Relaxed structures from a DFT study of interstitial C near the interface of nitrided SiO2 on the polar faces of 4H-SiC

They can include metastable forms and reference structures, such as a clean host or a free molecule. Learned potentials proposed many of the starting structures, and made any amorphous part.

A periodic cell (C84H3N13O62Si122, charge -2), relaxed in r2SCAN:
284
Lattice="11.0972 0 0 -0.4268 11.089 0 -0.4669 -0.38 26.8402" pbc="T T T"
C 7.382 4.281 0.372
C 7.952 0.668 0.516
N 6.393 3.256 0.585
C 6.174 6.622 0.595
C 2.003 2.051 0.703
C 3.22 7.308 0.71
C 0.216 8.007 0.694
C 10.184 2.944 0.755
N 8.325 8.794 0.844
N 4.838 1.251 0.937
C 1.161 5.092 0.873
N 5.344 9.584 0.879
N 2.377 10.23 0.947
N 10.498 10.98 0.875
N 4.029 4.324 0.994
N 9.337 5.975 0.964
Si 4.979 7.851 1.228
Si 7.055 9.994 1.217
Si 1.529 0.327 1.34
Si 9.692 1.158 1.273
Si 6.505 1.746 1.264
Si 3.714 2.598 1.336
Si 8.915 4.29 1.297
Si 5.767 4.795 1.297
Si 7.931 7.051 1.254
Si 1.95 8.557 1.34
Si 9.993 9.294 1.259
Si 0.769 3.338 1.396
Si 2.869 5.545 1.429
Si 4.044 10.705 1.375
Si -0.146 6.332 1.464
C 1.533 0.377 3.239
C 9.647 1.135 3.182
C 6.659 1.828 3.186
C 3.673 2.584 3.246
C 8.799 4.09 3.196
C 5.82 4.81 3.213
C 7.919 7.047 3.192
C 4.937 7.78 3.187
C 1.948 8.499 3.244
C 10.078 9.24 3.186
C 7.086 10.018 3.163
C 0.72 3.336 3.274
C 2.831 5.577 3.305
C -0.148 6.299 3.319
C 4.086 10.708 3.268
Si 6.231 0.124 3.847
Si 8.358 2.357 3.796
Si 5.393 3.087 3.824
Si 7.51 5.32 3.809
Si 4.556 6.054 3.846
Si 9.626 7.531 3.846
Si 6.649 8.28 3.806
Si 8.79 10.486 3.805
Si 3.247 0.865 3.87
Si 0.261 1.61 3.851
Si 2.426 3.833 3.888
Si 10.509 4.56 3.869
Si 1.553 6.792 3.911
Si 3.668 8.99 3.864
Si 0.675 9.736 3.852
C 8.372 2.353 5.726
C 5.399 3.089 5.745
C 7.523 5.318 5.738
C 6.66 8.276 5.74
C 8.797 10.48 5.728
C 6.238 0.13 5.763
C 3.251 0.869 5.777
C 0.263 1.607 5.756
C 2.413 3.831 5.783
C 10.51 4.565 5.767
C 4.552 6.054 5.761
C 1.551 6.79 5.803
C 9.643 7.535 5.757
C 3.671 8.995 5.779
C 0.686 9.734 5.762
Si 9.648 1.113 6.347
Si 1.543 0.369 6.371
Si 6.672 1.859 6.365
Si 3.698 2.598 6.374
Si 0.7 3.335 6.372
Si 8.791 4.082 6.35
Si 5.824 4.817 6.367
Si 2.848 5.56 6.384
Si -0.17 6.302 6.372
Si 7.938 7.038 6.367
Si 4.963 7.773 6.383
Si 1.97 8.511 6.406
Si 10.075 9.254 6.373
Si 7.092 9.991 6.367
Si 4.105 10.723 6.386
C 9.655 1.105 8.245
C 8.795 4.085 8.246
C 1.552 0.364 8.264
C 6.676 1.86 8.277
C 3.706 2.602 8.27
C 0.705 3.337 8.269
C 5.821 4.817 8.281
C 2.851 5.56 8.278
C -0.167 6.306 8.266
C 7.949 7.038 8.283
C 4.964 7.772 8.293
C 1.973 8.511 8.315
C 10.085 9.256 8.284
C 7.095 9.99 8.279
C 4.109 10.725 8.298
Si 10.062 2.837 8.834
Si -0.15 -0.107 8.903
Si 7.954 0.627 8.901
Si 4.97 1.365 8.912
Si 2.006 2.079 8.861
Si 7.102 3.589 8.901
Si 4.119 4.325 8.919
Si 1.135 5.095 8.863
Si 9.235 5.801 8.899
Si 6.244 6.54 8.915
Si 3.26 7.277 8.934
Si 0.259 8.019 8.926
Si 8.379 8.766 8.909
Si 5.39 9.491 8.921
Si 2.399 10.235 8.934
C 2.021 2.068 10.733
C 10.062 2.835 10.695
C 1.142 5.106 10.737
C -0.135 -0.098 10.822
C 7.961 0.632 10.812
C 4.968 1.365 10.82
C 7.113 3.595 10.811
C 4.124 4.327 10.845
C 9.247 5.799 10.817
C 6.252 6.542 10.825
C 0.254 8.016 10.848
C 8.388 8.776 10.817
C 5.388 9.482 10.834
C 3.256 7.269 10.853
C 2.399 10.228 10.857
Si 0.708 3.334 11.132
Si 9.683 1.143 11.413
Si 6.675 1.871 11.424
Si 3.682 2.599 11.447
Si 8.84 4.062 11.414
Si 7.967 7.045 11.421
Si 7.094 9.998 11.437
Si 4.116 10.726 11.449
Si 1.566 0.394 11.483
Si 5.844 4.82 11.464
Si 2.823 5.54 11.477
Si -0.144 6.275 11.471
Si 4.963 7.748 11.477
Si 1.96 8.493 11.475
Si 10.093 9.28 11.458
C 0.715 3.327 12.861
C 9.704 1.17 13.319
C 6.663 1.884 13.303
C 8.882 4.047 13.341
C 7.983 7.058 13.294
C 7.089 10.01 13.332
C 3.67 2.61 13.368
C 5.89 4.831 13.392
C 2.808 5.502 13.431
C -0.145 6.251 13.44
C 4.95 7.72 13.409
C 1.95 8.482 13.368
C 10.095 9.313 13.377
C 4.117 10.713 13.35
C 1.574 0.417 13.489
Si 6.235 0.162 13.945
Si 0.337 1.837 13.885
Si 8.387 2.357 13.913
Si 2.192 3.734 13.881
Si -0.394 4.38 13.887
Si 7.653 5.331 13.919
Si 3.667 8.982 13.922
Si 8.785 10.553 13.933
Si 3.318 0.889 14.01
Si 5.405 3.128 13.99
Si 9.662 7.585 13.952
Si 6.681 8.263 13.961
Si 4.539 5.961 14.059
Si 1.55 6.73 14.092
Si 0.702 9.743 14.063
C 0.71 3.295 15.184
H 6.699 8.256 15.443
O 7.977 5.448 15.533
O 3.48 8.944 15.55
O 3.629 0.976 15.641
O 8.375 2.191 15.556
O 8.537 10.738 15.572
N 6.285 0.416 15.696
O 4.558 5.684 15.709
N 9.511 7.776 15.67
N 5.362 3.11 15.757
N 0.732 9.432 15.814
N 1.629 6.799 15.882
Si 7.911 0.755 16.193
Si 5.045 1.475 16.314
H 0.691 3.271 16.273
Si 2.129 8.445 16.299
Si 9.011 6.314 16.432
O 10.381 5.445 16.724
Si -0.62 8.782 16.703
Si 5.026 4.502 16.751
Si 0.621 6.268 17.226
O 6.164 5.162 17.717
O 0.026 7.699 17.74
O 7.924 0.866 17.77
O 8.261 6.762 17.759
O 2.583 8.45 17.827
O 9.785 9.72 17.825
O 4.916 1.543 17.936
O 3.944 3.948 17.871
Si 6.925 6.328 18.546
O 1.165 5.676 18.658
O 6.003 7.656 18.682
O 0.356 0.644 18.845
Si 4.039 2.621 18.824
O 2.564 2.003 19.055
Si 10.064 10.476 19.23
Si 7.66 0.39 19.288
O 6.084 10.324 19.321
Si 2.507 8.857 19.378
O 2.147 10.432 19.419
Si 1.775 0.737 19.635
Si 5.59 8.818 19.739
O 9.06 -0.207 19.782
O 7.507 5.797 19.945
O 3.999 8.753 19.968
O 7.451 1.748 20.129
Si 0.744 6.37 20.122
O 1.474 7.845 20.115
O 10.203 6.219 20.249
O 4.664 2.878 20.283
O -0.338 9.79 20.559
Si 8.841 5.504 20.835
O 9.003 3.874 20.862
O 6.279 8.409 21.126
O 1.438 0.825 21.226
Si 7.987 2.698 21.35
O 1.333 5.676 21.463
Si 5.2 2.679 21.814
O 6.644 3.413 21.912
Si 0.241 10.614 21.873
O 5.489 1.109 22.131
O 7.602 10.424 22.095
O 8.515 6.049 22.3
O 8.72 1.796 22.475
Si 6.643 9.187 22.487
O 10.534 -0.04 22.792
O 1.286 9.83 22.827
O 4.162 3.21 22.902
Si 8.978 0.277 22.996
Si 1.496 5.811 23.088
O 5.324 9.799 23.18
O 7.42 8.184 23.421
Si 5.301 0.231 23.486
O 2.602 6.92 23.482
Si 7.742 6.615 23.608
O 2.019 4.409 23.657
O 3.728 0.22 23.751
O 0.077 6.16 23.782
O 6.448 5.797 23.999
Si 3.37 3.719 24.233
Si 2.121 10.297 24.166
O 8.58 -0.082 24.534
O 6.147 0.839 24.737
O 8.787 6.663 24.819
Si 3.235 7.475 24.883
O 2.789 9.044 24.905
O 1.593 0.093 25.126
O 2.739 2.493 25.104
O 4.321 4.67 25.089
Si 10.229 6.064 25.108
O 4.79 7.207 25.075
O 0.017 2.148 25.15
O 8.367 2.262 25.29
O 10.01 4.46 25.386
Si 7.6 0.823 25.495
Si 5.621 5.683 25.466
Si 1.482 1.631 25.667
Si 9.791 2.891 25.772
O 6.824 4.481 25.948
O 2.468 6.738 26.131
O -0.21 7.161 26.144
H 0.773 4.722 26.625

A periodic cell (C84H3N13O62Si122, charge +2), relaxed in r2SCAN:
284
Lattice="11.0972 0 0 -0.4268 11.089 0 -0.4669 -0.38 26.8402" pbc="T T T"
C 7.059 2.96 0.175
C 7.953 0.488 0.568
C 2.044 2.047 0.707
C 10.102 2.939 0.701
C 3.289 7.264 0.697
C 0.252 7.979 0.693
N 7.264 4.087 0.816
C 1.23 5.05 0.837
C 6.346 6.589 0.779
N 4.864 1.22 0.91
N 8.399 8.754 0.899
N 5.38 9.527 0.892
N 2.412 10.198 0.942
N 10.54 10.958 0.871
N 4.24 4.257 0.983
N 9.356 5.932 0.999
Si 9.707 1.068 1.281
Si 6.519 1.553 1.312
Si 5.011 7.845 1.314
Si 10.062 9.277 1.313
Si 7.093 9.893 1.31
Si 1.572 0.297 1.359
Si 3.757 2.552 1.391
Si 0.812 3.315 1.423
Si 8.937 4.31 1.418
Si 2.966 5.499 1.436
Si 8.075 7.096 1.434
Si 1.996 8.521 1.355
Si 4.063 10.652 1.394
Si 5.807 4.908 1.507
Si -0.085 6.31 1.489
C 1.576 0.363 3.237
C 9.677 1.123 3.169
C 6.692 1.846 3.158
C 8.846 4.092 3.249
C 4.994 7.747 3.221
C 1.999 8.475 3.243
C 10.133 9.23 3.211
C 7.123 9.988 3.205
C 3.714 2.568 3.259
C 0.74 3.32 3.267
C 5.872 4.819 3.323
C 2.891 5.542 3.294
C -0.093 6.286 3.325
C 7.996 7.045 3.293
C 4.128 10.693 3.266
Si 8.404 2.344 3.835
Si 6.265 0.105 3.883
Si 3.283 0.843 3.907
Si 0.297 1.585 3.877
Si 5.423 3.073 3.891
Si 2.46 3.813 3.92
Si 10.564 4.562 3.927
Si 7.574 5.328 3.938
Si 4.582 6.05 3.94
Si 1.609 6.774 3.938
Si 9.704 7.532 3.927
Si 6.699 8.267 3.897
Si 3.71 8.976 3.903
Si 0.729 9.722 3.889
Si 8.836 10.467 3.851
C 8.409 2.343 5.734
C 8.841 10.47 5.744
C 6.279 0.129 5.769
C 3.291 0.859 5.786
C 0.3 1.595 5.759
C 5.438 3.077 5.77
C 2.449 3.819 5.79
C 10.554 4.557 5.79
C 7.568 5.311 5.801
C 4.585 6.045 5.806
C 1.598 6.776 5.81
C 9.698 7.527 5.798
C 6.699 8.264 5.785
C 3.716 8.985 5.791
C 0.734 9.723 5.774
Si 1.583 0.358 6.406
Si 9.689 1.102 6.385
Si 6.713 1.85 6.412
Si 3.732 2.585 6.416
Si 0.739 3.32 6.412
Si 8.838 4.068 6.406
Si 5.86 4.807 6.431
Si 2.881 5.547 6.436
Si -0.12 6.293 6.425
Si 7.989 7.037 6.436
Si 4.999 7.768 6.444
Si 2.013 8.501 6.444
Si 10.124 9.249 6.422
Si 7.134 9.987 6.413
Si 4.143 10.716 6.425
C 1.589 0.358 8.277
C 9.693 1.099 8.259
C 6.715 1.854 8.294
C 3.741 2.595 8.285
C 0.743 3.327 8.282
C 8.835 4.076 8.27
C 5.856 4.81 8.309
C 2.885 5.55 8.301
C -0.126 6.298 8.29
C 7.988 7.034 8.315
C 4.998 7.766 8.321
C 2.011 8.502 8.329
C 10.124 9.252 8.305
C 7.132 9.986 8.297
C 4.147 10.719 8.31
Si -0.112 -0.112 8.938
Si 7.993 0.622 8.937
Si 5.005 1.358 8.944
Si 2.042 2.071 8.894
Si 10.101 2.828 8.869
Si 7.139 3.582 8.941
Si 1.17 5.085 8.902
Si 9.275 5.794 8.941
Si 8.418 8.764 8.949
Si 4.152 4.317 8.96
Si 6.279 6.536 8.958
Si 3.293 7.27 8.974
Si 0.297 8.014 8.964
Si 5.427 9.487 8.958
Si 2.436 10.228 8.965
C 2.053 2.064 10.749
C 10.096 2.83 10.713
C -0.102 -0.102 10.838
C 7.996 0.628 10.829
C 5.001 1.361 10.833
C 7.147 3.591 10.829
C 1.173 5.101 10.757
C 9.28 5.796 10.836
C 6.283 6.538 10.847
C 8.421 8.774 10.837
C 4.155 4.323 10.862
C 3.286 7.265 10.873
C 0.286 8.012 10.866
C 5.422 9.479 10.852
C 2.432 10.225 10.87
Si 0.741 3.329 11.162
Si 9.718 1.139 11.442
Si 6.707 1.868 11.449
Si 8.875 4.059 11.443
Si 7.998 7.043 11.449
Si 1.597 0.391 11.512
Si 3.713 2.595 11.473
Si 5.874 4.815 11.492
Si 2.852 5.535 11.506
Si -0.112 6.271 11.503
Si 4.994 7.747 11.509
Si 1.991 8.492 11.504
Si 10.126 9.277 11.487
Si 7.128 9.995 11.467
Si 4.15 10.723 11.474
C 0.744 3.325 12.885
C 9.735 1.169 13.334
C 6.692 1.882 13.316
C 8.009 7.056 13.311
C 3.698 2.608 13.38
C 8.913 4.05 13.354
C 5.914 4.829 13.403
C 2.834 5.501 13.442
C 4.977 7.722 13.429
C 1.975 8.487 13.387
C 10.121 9.311 13.394
C 7.121 10.007 13.352
C 4.149 10.711 13.362
C 1.6 0.414 13.499
C -0.116 6.252 13.456
Si 0.366 1.836 13.909
Si 8.418 2.361 13.921
Si 2.221 3.733 13.904
Si -0.364 4.38 13.911
Si 7.674 5.327 13.933
Si 3.692 8.985 13.946
Si 6.267 0.159 13.963
Si 3.343 0.885 14.017
Si 5.432 3.126 14.004
Si 9.688 7.583 13.97
Si 6.709 8.261 13.986
Si 8.815 10.554 13.953
Si 4.561 5.961 14.071
Si 1.58 6.736 14.103
Si 0.724 9.746 14.089
C 0.741 3.295 15.206
O 7.975 5.439 15.547
H 6.725 8.255 15.467
O 3.65 0.963 15.64
O 8.407 2.209 15.558
O 3.492 8.961 15.57
O 8.575 10.749 15.589
N 6.323 0.416 15.711
O 4.561 5.68 15.712
N 9.52 7.773 15.683
N 5.383 3.103 15.768
N 0.734 9.443 15.842
N 1.653 6.815 15.883
Si 7.95 0.775 16.193
Si 5.065 1.463 16.306
H 0.723 3.27 16.295
Si 2.141 8.462 16.319
Si 9.015 6.306 16.434
O 10.393 5.446 16.713
Si -0.624 8.782 16.723
Si 5.01 4.494 16.75
Si 0.634 6.271 17.195
O 6.115 5.175 17.745
O 0.051 7.699 17.748
O 7.995 0.929 17.772
O 3.9 3.923 17.839
O 8.26 6.741 17.763
O 2.608 8.467 17.848
O 4.889 1.511 17.922
O 9.718 9.668 17.861
Si 6.877 6.383 18.498
O 1.185 5.672 18.626
O 5.978 7.735 18.575
Si 3.97 2.578 18.755
O 0.272 0.6 18.879
O 2.495 1.971 19.023
Si 7.622 0.442 19.249
O 5.994 10.433 19.229
Si 9.959 10.446 19.251
Si 2.527 8.86 19.396
O 2.102 10.416 19.479
Si 1.709 0.714 19.627
Si 5.597 8.898 19.633
O 8.952 -0.241 19.845
O 7.417 5.938 19.957
Si 0.721 6.396 20.036
O 4.029 8.777 20.001
O 7.414 1.784 20.132
O 10.176 6.3 20.139
O 1.499 7.837 20.141
O 4.618 2.8 20.216
O -0.466 9.771 20.61
Si 8.81 5.625 20.718
O 8.918 3.993 20.779
O 6.488 8.573 20.951
O 1.364 0.822 21.231
Si 7.914 2.825 21.271
O 1.22 5.628 21.398
Si 5.138 2.671 21.724
O 6.54 3.472 21.861
Si 0.107 10.652 21.858
O 5.479 1.153 22.212
O 8.597 6.191 22.221
Si 6.586 9.253 22.387
O 7.46 10.61 22.42
O 8.676 2.03 22.478
O 4 3.204 22.732
O 10.447 0.102 22.818
O 5.104 9.684 22.874
O 1.079 9.813 22.858
Si 8.938 0.55 23.048
Si 1.342 5.789 22.988
Si 5.165 0.081 23.362
O 2.409 6.919 23.436
O 7.267 8.228 23.398
Si 7.739 6.697 23.461
O 1.851 4.399 23.642
O 3.601 0.166 23.66
O 6.453 5.745 23.709
O -0.049 6.187 23.717
Si 3.247 3.707 24.046
Si 1.963 10.306 24.114
O 8.684 0.592 24.695
O 4.617 7.37 24.719
O 6.014 0.333 24.759
O 4.261 4.716 24.808
Si 5.334 5.922 24.846
O 8.674 6.71 24.777
Si 3.015 7.535 24.79
O 2.561 9.062 24.933
Si 10.151 6.206 25.043
O 1.531 0.142 25.133
O 0.169 2.325 25.141
O 2.82 2.522 25.084
O 9.917 4.579 25.395
Si 7.346 0.636 25.592
Si 1.592 1.652 25.674
O 7.243 2.347 25.914
Si 10.127 3.112 25.891
O 2.549 6.699 26.118
O -0.228 7.197 26.122
O 6.149 5.934 26.24
H 0.871 4.764 26.591

A periodic cell (C84H3N13O62Si122, charge +1, net moment 1 μB), relaxed in r2SCAN:
284
Lattice="11.0972 0 0 -0.4268 11.089 0 -0.4669 -0.38 26.8402" pbc="T T T"
C 8.01 0.655 0.548
C 6.255 6.507 0.515
C 2.043 2.053 0.725
C 3.251 7.278 0.71
C 0.215 7.936 0.696
C 10.153 2.932 0.795
N 8.36 8.771 0.844
N 5.009 1.362 0.915
N 7.104 3.593 0.926
C 1.203 5.044 0.856
N 5.404 9.552 0.871
N 2.448 10.235 0.945
N 10.548 10.957 0.884
N 4.174 4.264 0.972
N 9.233 5.803 0.966
Si 5.012 7.831 1.241
Si 7.101 9.989 1.248
Si 1.58 0.315 1.345
Si 9.742 1.121 1.3
Si 6.689 1.883 1.314
Si 5.835 4.782 1.33
Si 7.988 7.044 1.253
Si 10.036 9.274 1.272
Si 3.762 2.573 1.365
Si 0.774 3.319 1.43
Si 8.785 4.114 1.405
Si 2.929 5.497 1.421
Si 1.982 8.547 1.356
Si 4.14 10.743 1.353
Si -0.174 6.234 1.45
C 1.573 0.366 3.243
C 9.686 1.121 3.205
C 6.713 1.845 3.215
C 5.853 4.83 3.23
C 7.943 7.036 3.184
C 4.977 7.762 3.169
C 1.981 8.489 3.24
C 10.113 9.225 3.189
C 7.125 10.013 3.174
C 4.137 10.723 3.243
C 3.713 2.578 3.258
C 0.746 3.321 3.294
C 8.827 4.073 3.275
C 2.869 5.549 3.288
C -0.136 6.27 3.301
Si 6.686 8.278 3.822
Si 8.829 10.475 3.829
Si 6.272 0.131 3.859
Si 3.283 0.857 3.884
Si 0.297 1.593 3.877
Si 8.404 2.341 3.869
Si 5.429 3.088 3.86
Si 2.451 3.816 3.908
Si 10.539 4.546 3.907
Si 7.544 5.321 3.872
Si 4.578 6.052 3.872
Si 1.576 6.774 3.897
Si 9.658 7.52 3.854
Si 3.704 8.996 3.853
Si 0.707 9.73 3.865
C 6.688 8.266 5.742
C 8.83 10.467 5.739
C 6.271 0.126 5.766
C 3.285 0.859 5.78
C 0.296 1.593 5.771
C 8.408 2.337 5.766
C 5.432 3.086 5.761
C 2.444 3.82 5.791
C 10.542 4.554 5.789
C 7.55 5.313 5.768
C 4.576 6.048 5.769
C 1.578 6.776 5.789
C 9.67 7.521 5.758
C 3.707 8.99 5.763
C 0.717 9.723 5.765
Si 1.577 0.356 6.39
Si 9.686 1.095 6.38
Si 6.704 1.848 6.396
Si 3.728 2.587 6.396
Si 0.733 3.321 6.397
Si 8.826 4.071 6.385
Si 5.85 4.811 6.398
Si 2.873 5.549 6.401
Si -0.139 6.29 6.391
Si 7.97 7.033 6.394
Si 4.992 7.767 6.398
Si 2.002 8.498 6.41
Si 10.107 9.239 6.391
Si 7.123 9.981 6.385
Si 4.138 10.714 6.401
C 1.579 0.352 8.273
C 9.683 1.092 8.262
C 6.699 1.851 8.291
C 3.73 2.592 8.28
C 0.731 3.326 8.28
C 8.819 4.078 8.264
C 5.843 4.811 8.293
C 2.874 5.552 8.284
C -0.142 6.298 8.273
C 7.973 7.032 8.293
C 4.987 7.765 8.296
C 2 8.5 8.312
C 10.111 9.245 8.291
C 7.119 9.981 8.285
C 4.134 10.715 8.302
Si -0.121 -0.121 8.927
Si 7.981 0.614 8.923
Si 4.994 1.352 8.933
Si 2.033 2.066 8.883
Si 10.089 2.825 8.857
Si 7.127 3.58 8.925
Si 4.142 4.315 8.941
Si 1.161 5.084 8.883
Si 9.263 5.792 8.922
Si 6.268 6.532 8.934
Si 0.287 8.008 8.945
Si 8.407 8.757 8.93
Si 5.416 9.48 8.939
Si 3.285 7.266 8.951
Si 2.427 10.221 8.952
C 2.041 2.056 10.746
C 10.08 2.826 10.707
C 1.16 5.098 10.746
C -0.114 -0.109 10.833
C 7.98 0.623 10.822
C 4.986 1.355 10.83
C 7.132 3.587 10.822
C 9.266 5.792 10.826
C 6.269 6.535 10.832
C 8.408 8.769 10.825
C 5.407 9.473 10.841
C 4.142 4.318 10.853
C 3.274 7.26 10.86
C 0.273 8.007 10.855
C 2.418 10.217 10.865
Si 0.723 3.328 11.152
Si 9.701 1.136 11.435
Si 6.691 1.866 11.444
Si 8.857 4.057 11.437
Si 7.982 7.039 11.438
Si 1.582 0.385 11.51
Si 3.698 2.592 11.47
Si 5.858 4.814 11.483
Si 2.837 5.532 11.499
Si -0.128 6.268 11.493
Si 4.978 7.743 11.498
Si 1.975 8.484 11.496
Si 10.11 9.271 11.479
Si 7.11 9.991 11.457
Si 4.132 10.717 11.471
C 0.734 3.315 12.876
C 9.721 1.16 13.33
C 6.678 1.875 13.311
C 7.994 7.048 13.301
C 7.104 10 13.342
C 3.686 2.601 13.377
C 8.899 4.039 13.353
C 5.903 4.823 13.395
C 2.823 5.492 13.441
C -0.131 6.239 13.447
C 4.965 7.714 13.419
C 1.962 8.47 13.381
C 10.108 9.301 13.387
C 4.131 10.702 13.361
C 1.589 0.405 13.5
Si 0.351 1.828 13.906
Si 8.401 2.35 13.928
Si 2.207 3.725 13.903
Si -0.379 4.371 13.909
Si 7.661 5.322 13.933
Si 3.676 8.972 13.945
Si 8.798 10.545 13.949
Si 6.248 0.154 13.961
Si 3.331 0.88 14.028
Si 5.418 3.122 14.006
Si 9.671 7.573 13.966
Si 6.695 8.255 13.979
Si 4.552 5.956 14.073
Si 1.559 6.718 14.112
Si 0.712 9.731 14.086
C 0.725 3.287 15.201
O 7.961 5.439 15.544
H 6.709 8.25 15.459
O 8.39 2.186 15.565
O 3.478 8.93 15.567
O 8.549 10.734 15.58
N 6.297 0.411 15.701
O 3.642 0.969 15.651
O 4.574 5.684 15.713
N 9.503 7.761 15.674
N 5.376 3.106 15.764
N 0.73 9.416 15.83
N 1.624 6.78 15.893
Si 7.923 0.751 16.202
Si 5.059 1.471 16.323
H 0.706 3.261 16.289
Si 2.127 8.425 16.318
Si 8.997 6.303 16.445
O 10.369 5.432 16.716
Si -0.635 8.768 16.71
Si 5.034 4.501 16.759
Si 0.602 6.253 17.233
O 6.163 5.154 17.735
O 0.015 7.688 17.747
O 7.917 0.87 17.775
O 8.255 6.753 17.775
O 2.582 8.398 17.843
O 9.725 9.682 17.82
O 4.923 1.548 17.942
O 3.932 3.955 17.858
Si 6.905 6.341 18.55
O 1.102 5.663 18.684
O 5.97 7.664 18.658
O 0.296 0.627 18.77
Si 3.98 2.607 18.778
O 2.497 1.986 18.889
Si 10.012 10.471 19.2
Si 7.626 0.388 19.283
O 6.043 10.331 19.324
Si 2.478 8.851 19.379
O 2.101 10.423 19.363
Si 1.729 0.737 19.523
Si 5.553 8.818 19.719
O 9.021 -0.213 19.789
O 7.464 5.844 19.974
O 3.967 8.763 19.99
O 7.405 1.747 20.125
Si 0.691 6.386 20.127
O 1.439 7.85 20.133
O 4.491 2.809 20.292
O 10.152 6.258 20.341
O -0.364 9.817 20.535
O 8.945 3.909 20.915
Si 8.774 5.539 20.88
O 1.422 0.888 21.121
O 6.267 8.397 21.102
Si 7.902 2.729 21.325
O 1.305 5.668 21.457
Si 5.095 2.727 21.791
O 6.527 3.488 21.764
Si 0.208 10.708 21.791
O 7.553 10.444 22.088
O 5.443 1.21 22.255
O 8.369 6.061 22.36
Si 6.582 9.213 22.442
O 8.554 1.83 22.517
O 10.503 0.107 22.692
O 1.246 9.957 22.787
O 4.108 3.371 22.888
Si 8.943 0.312 22.954
Si 1.413 5.832 23.059
O 5.231 9.811 23.089
Si 5.286 0.229 23.529
O 2.49 6.973 23.488
O 7.315 8.245 23.463
O 1.937 4.47 23.724
O -0.013 6.171 23.745
Si 7.712 6.713 23.672
O 3.729 0.243 23.878
Si 2.021 10.405 24.145
C 7.185 3.727 24.21
Si 3.322 3.821 24.228
O 6.42 5.965 24.291
O 8.659 -0.14 24.508
O 6.232 3.282 24.632
O 6.205 0.66 24.813
O 8.768 6.739 24.867
Si 2.99 7.6 24.886
O 2.495 9.112 24.96
O 1.518 0.214 25.104
O 4.22 4.872 25.1
Si 10.194 6.074 25.092
O 4.588 7.5 25.118
O 0.082 2.298 25.203
O 2.796 2.589 25.156
O 8.451 2.145 25.37
O 9.925 4.491 25.429
Si 5.297 6.062 25.441
Si 7.681 0.692 25.509
Si 1.521 1.721 25.688
Si 9.811 2.91 25.813
O -0.207 7.131 26.146
O 2.415 6.738 26.152
H 0.789 4.661 26.606
